First-principles data

Formula & Space group & System & Functional & Remark & C 1s XPS chemical shift vs. C on the Si site (q = 0) [eV] \\
\hline
alpha-quartz SiO2 & P3221 & C on Si's site next to F on O's site, charge +1, atom: C with 3 O at 1.28 to 1.29 Å, part of the defect & PBEsol ΔSCF on r2SCAN geometries & such values missed their lab check; less sure, as charge may have moved towards the hole & 0.91 \\